Simulation summary

| Formula | Symmetry | Case | Theory | Remark | Result |
|---|---|---|---|---|---|
| GaMe3 adsorbed on AlN(0001), with NH2 on three in four of the top Al atoms and NH3 on the rest | - | coverage 1.00 × 10¹⁴ cm⁻², molecular state | ωB97M-V//r2SCAN+rVV10 | not checked against measurements; the slab has an unscreened polarization field | E$_{ad}$ (negative values indicate attraction to the surface) -0.84 eV |
| gas-phase dissociation AlCl3(py)⁺ → AlCl3 + pyridine⁺ | - | py: pyridine | ωB97M-V//ωB97X-D3(BJ) | not checked against measurements | ΔE$_{diss}$(0 K) 1.08 eV |
| ZnInGaO4 | R3m | Si on Zn's site, ordered model, charge +2 | DFT (PBEsol) | its small supercell probably lowers the symmetry | on-site force constant of Si along the softest direction 31.6 eV/Å²; on-site IFC of Si (intermediate axis) 37.1 eV/Å²; largest eigenvalue of the on-site force-constant matrix of Si 37.2 eV/Å² |
| ThMn12-type TiBe$_{12}$ | - | at the r2SCAN equilibrium geometry | PBEsol + Boltzmann transport with a constant relaxation time | the same calculation in r2SCAN missed its lab check on Hall coefficients for a constant mean free path; so anisotropic that a polycrystal's value can lie far from the mean | ordinary R$_{H}$ (B ∥ a, B → 0, 295 K) 1.95 ×10⁻¹⁰ m³/C; weak-field ordinary Hall constant at 295 K for a c-axis field (positive if hole-like) 6.17 ×10⁻¹⁰ m³/C; direction-averaged ordinary low-field Hall coefficient R$_{H}$ at 295 K (negative for electrons) 3.35 ×10⁻¹⁰ m³/C |
| amorphous SiO$_{2}$ with a surface OH density of 4.1 nm⁻² | - | C atom (in C6H16N, which has no bond to the surface; bonded to 2 H, N and C; one of 3 alike) of reacted NEt3 (turned into C6H16N (with H from the slab, with no bond to the surface)), adsorbed at a surface density of 0.69 × 10¹⁴ per cm² | PBEsol ΔSCF on r2SCAN+rVV10 geometries | its lab check passed, but had no case like this; one small patch, and a learned potential made the glass; the surface is metastable, as it has a lower form; other products may be lower | C 1s XPS peak position on a binding-energy scale zeroed at the adsorbate-free surface's vacuum level and calibrated with one measured line 291.74 eV |
| N-substituted SrTiO$_{3}$ perovskite (2 N replacing O, 1 O vacancy, 8-f.u. cell) | - | minimum-energy configuration among those sampled, fully optimized, P1 symmetry, a ≤ b ≤ c in pseudocubic notation, monodomain, clamped-cell response at 0 K | DFT (PBEsol) | the same calculation in r2SCAN+rVV10 missed its lab check; functionals disagree on whether it's polar; the cell is polar, so this may be a frozen ferroelectric's response; omits the quantum motion that keeps real SrTiO3 non-polar | relative permittivity ε$_{r}$ in the b direction from the D–E chord between ±1 MV/cm 158; polarization change ΔP along b under a field of 1 MV/cm applied in the stiffer sense 11.85 μC cm⁻²; stored energy density ∫E dP from 0 to 1 MV/cm along b, on the stiffer side of the P–E curve 4.77 J/cm³; change in polarization on applying 1 MV/cm along the softer of the ±b directions 16.01 μC cm⁻²; b-axis energy storage density (ESD) at 1 MV/cm in the softer sense 4.33 J/cm³ |
| OH-terminated amorphous Al$_{2}$O$_{3}$ (7.2 OH nm⁻²) | - | reaction [C4H9O3P]H* + MoOCl4 → [C4H9O3P]MoOCl3* + HCl at a full inhibitor layer of butylphosphonic acid (bound by BuPO3H2 + OH* → PC4H10O3* + H2O; 5.4 per nm²), 1.11 nm² supercell, gas pressure 10 Pa | transition-state theory on optB88-vdW//r2SCAN+rVV10 | not checked against measurements; from a constrained structure, not a true saddle; one patch of a glass that a learned potential made; the reference layer relaxed to a lower form; the slab has a lower form; the true top may be higher; with estimated vibrations | E$_{a}$(from adsorbed state, 400 °C) in the Arrhenius rate law 1.24 eV; log10 of the rate constant from the adsorbed state in s⁻¹ at 400 °C 3.0; log10 of the reactive sticking coefficient at 400 °C -9.6 |
| P-4m2 phase of Si$_{3}$Ge with indium substituted for 6.25% of its germanium atoms (7.5×10²⁰ dopants per cm³) | - | ordered-alloy model without spin-orbit coupling, periodic arrangement of neutral dopant atoms, undoped bulk r2SCAN cell dimensions | r2SCAN meta-GGA | not checked against measurements | free-hole count per dopant 1 |
| IrAl | Pm-3m | F migration by the interstitial mechanism, under 1 bar each of HF and H2, as if the solution stayed dilute and no compound formed | r2SCAN + harmonic transition-state theory | not checked against measurements; the real crystal is probably full of vacancies, unlike this ideal one | base-10 logarithm of the permeability in atoms per meter per second at 100 °C -52.6; base-10 logarithm of the permeability in atoms per meter per second at 400 °C -21.2; base-10 logarithm of the permeability in atoms per meter per second at 800 °C -6.6 |
| chlorinated m-HfO$_{2}$($\bar{1}$11) with 9.2 Cl/nm² | - | reaction Hf* + 4 Cl* + 2 HCOOH(g) → Hf vacancy + HfCl2(HCOO)2(g) + 2 HCl(g) at a top Hf atom (originally bonded to 4 O and 3 Cl), lateral cell area of 1.31 nm² | ωB97M-V//r2SCAN+rVV10 | r2SCAN+rVV10 missed its lab check on which materials etch; includes the strain of a crowded layer; may include a rearrangement of the surface | ΔE$_{overall}$ per atom removed 1.69 eV |
| hydroxylated m-ZrO$_{2}$($\bar{1}$11) with 4.5 bridging OH/nm² | - | inhibitor layer of aniline (bound by aniline + OH* → C6H6N* + H2O), lateral cell area: 1.33 nm² | ωB97M-V//r2SCAN+rVV10 | r2SCAN+rVV10 missed its lab check on layers' densities and losses | ΔE$_{rxn}$ per added molecule, 0 → 0.8 nm⁻² -0.02 eV; ΔE$_{rxn}$ per added molecule, 0.8 → 1.5 nm⁻² -0.09 eV; ΔE$_{rxn}$ per added molecule, 1.5 → 2.3 nm⁻² -0.10 eV; ΔE$_{rxn}$ per added molecule, 2.3 → 3 nm⁻² 0.42 eV |
| W (110), bare | - | reaction [C4H7O]* + MoOCl4 → Cl* + [C4H7O]MoOCl3* at a full inhibitor layer of butanal (bound by butanal → C4H7O* + ½ H2; 4.0 per nm²), lateral cell area: 1.48 nm² | rev-vdW-DF2//r2SCAN+rVV10 | not checked against measurements | E(adsorbed products) − E(separated reactants) -1.36 eV |
| gaseous HfFCl3 | - | name: trichlorofluorohafnium | ωB97M-V//ωB97X-D3(BJ) | not checked against measurements | vertical ionization energy 12.07 eV; adiabatic IP 11.50 eV; vertical electron affinity 0.28 eV; adiabatic EA 1.01 eV; anion vertical electron detachment energy (VEDE) 2.35 eV |
| 4H-SiC | P63mc | Mg on Si's site next to interstitial H, 4H polytype, charge -1, Cs symmetry, local vibrational mode: the 2nd highest of 3, a bend or wag of H across its bond to C | r2SCAN meta-GGA | - | ω$_{harm}$ 1259 cm-1; harmonic LVM frequency ω with ¹³C instead of ¹²C at one C neighbor 1.09 Å from the defect H atom 1254 cm-1 |
| adsorbed BH on the (211) surface of rhodium | - | simulation cell of 1.07 nm² in the surface plane | r2SCAN+rVV10//rev-vdW-DF2 | the slab's lower magnetic state isn't used | mean energy of formation per adsorbate from BH$_{3}$(g) and H$_{2}$(g) at 20.6 per nm² -1.78 eV; mean energy of formation per adsorbate from BH$_{3}$(g) and H$_{2}$(g) at 22.5 per nm² -1.69 eV |
| bare (0001)-oriented ruthenium surface | - | Cl atom (in Cl3OW; bonded to W, and to 2 Ru of the surface) of reacted WOCl4 (split into Cl3OW (on Ru) and Cl (on Ru)), adsorbed at a surface density of 0.99 × 10¹⁴ per cm² | r2SCAN ΔSCF on r2SCAN+rVV10 geometries | not checked against measurements; other products may be lower | Cl 2p3/2 BE shift (after adding the work function of the surface without adsorbates, reference: Cl attached to W in WOCl$_{4}$ vapor) -2.27 eV; Cl 2p3/2 BE shift, initial-state part (adsorbate-free surface WF added, reference: Cl bonded to W in gas-phase WOCl$_{4}$) 0.44 eV; final-state term of ΔBE(Cl 2p3/2) vs. Cl bonded to W in gas-phase WOCl$_{4}$, after adding the work function Φ of the adsorbate-free surface -2.71 eV |
| an isolated pair of neutral Mg and Kr atoms | - | lowest electronic state found, positive if the Kr end is positive | scalar-relativistic r2SCAN | - | electric dipole moment at an internuclear distance of 0.2 Å -0.22 D; electric dipole moment at an internuclear distance of 0.25 Å 0.15 D; electric dipole moment at an internuclear distance of 0.3 Å 2.28 D; electric dipole moment at an internuclear distance of 0.35 Å 2.63 D; electric dipole moment at an internuclear distance of 0.4 Å 3.02 D; electric dipole moment at an internuclear distance of 0.45 Å 3.22 D |
| an isolated pair of neutral Ca and Cu atoms | - | lowest electronic state found | scalar-relativistic r2SCAN | - | highest occupied molecular orbital energy at a separation of 0.2 Å -4.34 eV; highest occupied molecular orbital energy at a separation of 0.25 Å -4.52 eV; highest occupied molecular orbital energy at a separation of 0.3 Å -4.57 eV; highest occupied molecular orbital energy at a separation of 0.35 Å -4.90 eV; highest occupied molecular orbital energy at a separation of 0.4 Å -5.03 eV; highest occupied molecular orbital energy at a separation of 0.45 Å -3.87 eV |
| V interstitial in a-Ta$_{36}$Si$_{14}$N$_{50}$ | - | relaxed from the largest voids, site-averaged | RPBE on r2SCAN geometries | the same calculation in r2SCAN missed its lab check; a learned potential made the glass; the glass settled further at some sites; other atoms move most in some hops; single hops understate the barrier to diffusion | lowest barrier for a single hop 1.11 eV; solution energy at the saddle point of the lowest-barrier hop, relative to bulk V 0.80 eV |
| Si3≡Si• dangling bond near the Al$_{2}$O$_{3}$/Si(001) interface | - | 0.9 Å into the Si from interface 1, the upper (001) face of Si against Al2O3, total charge 0, reaction: Si-H + H2O → Si-OH + H2 | HISS | one path at one site in one model; a route with other bond changes is lower; an end point may not be fully relaxed; more than one step, with one saddle converged; the path dips below its end; not checked against measurements | activation energy of the reverse reaction 1.08 eV |
| gas-phase dissociative electron attachment e⁻ + MoMe(CO)2 → Mo(CO)2⁻ + CH3 | - | - | r2SCAN-D4//ωB97X-D3(BJ) | not checked against measurements | 0 K thermochemical limit for the reaction 1.08 eV |
| TaBr3 adsorbed on N-terminated ε-TaN(10-11) | - | - | optB88-vdW//rev-vdW-DF2 | the same calculation in rev-vdW-DF2 missed its lab check | adsorption energy, with more negative values meaning stronger binding -6.01 eV; formation energy referenced to solid Ta and gas-phase HBr and H$_{2}$ -6.15 eV |
| bixbyite In$_{2}$O$_{3}$ | - | lithium replacing indium ($\mathrm{Li_{In}}$), charge -2, on the In site with 6 O at 2.13 to 2.23 Å, atom: In with 6 O at 2.12 to 2.23 Å, 3.4 Å from the defect | r2SCAN meta-GGA | - | ground-state Bader charge of In 1.93 e; defect-induced change in the Bader charge on indium -0.01 e |
| antiphase boundary on (0 0 1) with displacement vector 1/2[1 -1 0] in L12 Al3Li | - | - | r2SCAN meta-GGA | not checked against measurements | γ$_{APB}$ 0.101 J/m^2 |
| N-substituted o-Hf$_{0.5}$Zr$_{0.5}$O$_{2}$ (Pca2₁, polar) with N on 3.12% of anion sites and compensating vacancies on 1.56% of O sites | - | zero stress, one Hf$_{16}$Zr$_{16}$O$_{61}$N$_{2}$ special quasirandom structure (SQS) | r2SCAN meta-GGA | not checked against measurements | cell parameter a 5.262 Å; unit-cell edge b 5.053 Å; cell parameter c 5.096 Å |
| 5-layer stack of BN in Ab Ca Bc Ca Ab stacking | - | stacking listed bottom to top, anions in uppercase | HSE06 on r2SCAN+rVV10 geometries | not checked against measurements | VBM relative to the vacuum level above (at 0.98 of the way from Γ to K) -6.442 eV; share of the VBM partial charge density in layer 1 from the bottom 0.00 %; share of the VBM partial charge density in layer 2 from the bottom 4 %; share of the VBM partial charge density in layer 3 from the bottom 93 %; share of the VBM partial charge density in layer 4 from the bottom 4 %; share of the VBM partial charge density in layer 5 from the bottom 0.00 % |
| tungsten silicide (WSi$_{2}$) | No. 139 | C11b, [1$\bar{1}$1](110) shear, all other σ$_{ij}$ = 0 | r2SCAN meta-GGA | - | small-strain shear modulus 206 GPa |
| gas-phase dissociation pyridazine → C4H3N2 (SMILES [c]1ccnnc1) + H | - | - | r2SCAN-D4//ωB97X-D3(BJ) | not checked against measurements | bond strength (BDE, 0 K) 4.46 eV |
| Cu (111), bare | - | reaction C4H10O3P* + H2 → BuPO3H2 + H* at a full inhibitor layer of butylphosphonic acid (bound by BuPO3H2 → PC4H10O3* + ½ H2; 5.4 per nm²), lateral cell area: 1.48 nm² | RPBE//r2SCAN+rVV10 | r2SCAN+rVV10 missed its lab check on layers' densities and losses; the saddle may be that of another motion; the top comes before the co-reactant splits | E$_{TS}$ − E(separated reactants) 1.46 eV |
| adsorbed SO$_{2}$ on the Si$_{0.5}$Ge$_{0.5}$(100)-2×1 surface with singly H-terminated dimers (one H per dimer atom) | - | coverage 0.82 × 10¹⁴ cm⁻², molecular state | r2SCAN+rVV10 | one random arrangement of the alloy | deformation energy of the surface 0.01 eV; deformation energy of the adsorbate 0.00 eV; interaction energy of adsorbate and substrate frozen in their adsorbed geometries -0.28 eV; nonlocal dispersion contribution to the adsorption energy -0.17 eV; ZPE change on adsorption 0.02 eV; highest adsorbate harmonic frequency 1337 cm-1 |
| NiSi(010) (Pnma, b < a and b < c) with 0.9 Br atoms per nm² adsorbed on the clean surface | - | reaction HBr(g) → Br(surface) + 1/2 H2(g), lateral cell area of 1.13 nm² | r2SCAN+rVV10 | not checked against measurements; the starting surface has a lower form | integral reaction energy at this coverage, averaged from zero coverage -1.72 eV |
| gaseous SbS⁻ | - | triplet, anion of: antimony monosulfide | ωB97X-D3(BJ) | - | zero-point vibrational energy 0.028 eV; harmonic frequency ω$_{e}$ 452 cm-1 |